Simulation summary

We ran optB86b-vdW on r2SCAN geometries on Cr diffusion via vacancies in titanium monosilicide (space group Pnma) (on the Ti site, paired with a V_Ti, axes b < c < a, rich limits from the pure elements or spontaneous vacancy formation, competing phases ignored) (remark: the same calculation in r2SCAN missed its lab check; diffusion in real samples may be far faster) and found that its activation energy of diffusion with equilibrium vacancies (Ti-rich) is 6.11 eV and its activation energy of diffusion with equilibrium vacancies (Si-rich) is 4.56 eV. When Mg substituted for W at the (211) twin boundary of C11b-type WSi2 (most stable site, solute coverage of 1 atom per 0.85 nm²) is calculated with r2SCAN, the shortest Mg-Si distance from the solute is 2.57 Å, the shortest Mg-W distance from the solute is 2.94 Å, the Bader charge of the Mg solute is 1.62 e and the Voronoi volume of the Mg solute is 16.1 Å³. When a defect pair of a substitutional Li impurity at the Ga site and a substitutional Sc impurity at the Ga site (Li_Ga–Sc_Ga) in wurtzite gallium mononitride (space group P63mc) (charge -1, spin 1/2, about C1 symmetry, nucleus: Sc with 4 N at 1.99 to 2.11 Å, part of the defect, 4.65 Å from the atom with the most spin) is calculated with r2SCAN on HSE06 geometries (remark: not checked against measurements; the sign means little, as η is near 1), the quadrupole coupling eQVzz/h of ⁴⁵Sc is 13.4 MHz. We ran HSE06 (partly with r2SCAN force constants) + T-matrix on a substitutional Nb impurity at the Mg site (Nb_Mg) in rock salt magnesium monoxide (charge q = 0, 2S = 3) (remark: not checked against measurements; leaves out scattering by the defect's spin or reorientation) and found that its lowest resonant phonon-scattering frequency (sharp or broad, from the scattering phase shifts) is 6.3 THz. When a substitutional Re impurity at the Ga site (Re_Ga) in beta-gallia (space group C2/m) (6-coordinate Ga site, mean Ga–O bond length 2.00 Å, spin-only moments 2 μB (charge +2) and 3 μB (charge +1)) is calculated with DD-r2SCAN (remark: such values missed their lab check), the vertical emission energy if radiative (electron capture at charge +2) is 2.22 eV and the vertical photoionization energy (electron release from charge +1) is 4.34 eV. We ran r2SCAN+rVV10 on the band of the antisymmetric C-H stretch of CH3 bonded to three Mo (the lower in wavenumber of 2 such; one mode per cell) at the reacting site after the step AlMe3 → AlMe2* + Me* on pristine Mo(110) (cell area 1.1 nm²) (remark: such values missed their lab check in r2SCAN+rVV10; the product may have lower forms) and found that its harmonic wavenumber is 2785 cm-1, its anharmonic wavenumber (Morse estimate) is 2640 cm-1 and its harmonic wavenumber with D in place of H is 2053 cm-1. When Sb impurity in zirconium boride (space group P6/mmm) (chemical-potential range limited by precipitation of the pure elements or by vacancies forming spontaneously, without other compounds as competing phases) is calculated with r2SCAN (remark: not checked against measurements; may not be converged with the cell's size; this route is in doubt), the equilibrium activation energy of diffusion as an interstitial, from its most stable site (Zr-rich) is 10.09 eV and the equilibrium activation energy of diffusion as an interstitial, from its most stable site (B-rich) is 11.43 eV. We ran r2SCAN+rVV10 on the band of the antisymmetric deformation of CH3 bonded to Hf (2 modes per cell) at the reacting site after the step O-H* + HfCp2Me2 → O-Hf(C5H5)2Me* + CH4 on α-cristobalite SiO2(101) slab bearing 4.9 single silanols (≡Si-OH) per square nanometer of surface (cell area 1.6 nm²) (remark: such values missed their lab check in r2SCAN+rVV10; the product may have lower forms) and found that its harmonic wavenumber (intensity-weighted mean) is 1447 cm-1 and its harmonic wavenumber with D in place of H is 1050 cm-1. When a Cl atom (bonded to Zr; one of 3 alike) of intact adsorbed ZrCl4 on fluorinated (-111) face of monoclinic-phase HfO2 carrying 18.3 fluorine atoms per square nanometer (surface coverage 0.76 nm⁻²) is calculated with r2SCAN ΔSCF on r2SCAN+rVV10 geometries (remark: its lab check passed, but had no case like this; the surface is metastable, as it has a lower form; partly dissociated, with a bond stretched by over 18%), the core-level Cl 2p3/2 binding energy (from the vacuum level of the adsorbate-free surface, calibrated to one measured line) is 204.65 eV. When the reaction Ni(CH2CHCH2)(Cp)* → Ni(CH2CHCH)(Cp)* + H* on Ni-terminated δ-Ni2Si(100) (axes b < a < c) precovered with 4.8 I per nm² (surface cell area 1.05 nm²) is calculated with optB88-vdW//rev-vdW-DF2 (remark: the same calculation in rev-vdW-DF2 missed its lab check on clean surfaces' barriers; the barrier may be too high, as the path starts above the reactants' lowest state; the layer rearranges into a higher form than its reference, and a lower one may exist; it binds differently on the clean surface), the energy of the transition state less that on the clean surface, both relative to the gas is 2.99 eV. When hydrogen at an interstitial site near the junction of orthorhombic-phase HfO2(100) and amorphous SiO2 (depth of 1.9 Å in amorphous SiO2 from interface 1, 1 O neighbor(s) in charge state +1, 1 Si neighbor(s) in charge state -1) is calculated with r2SCAN (remark: one site in one model; a metastable level in HSE06; the H stays a proton, with its electrons on the stack's own atoms; the same calculation in HSE06 missed its lab check), the transition level above valence band of orthorhombic HfO2 (+1/0) is 4.89 eV. When the gas-phase dissociative electron attachment e⁻ + Y(OH)(OEt)2 → Y(OEt)2⁻ + OH is calculated with PBE0-D3(BJ)//ωB97X-D3(BJ) (remark: not checked against measurements), the thermochemical threshold energy at 0 K is 4.34 eV.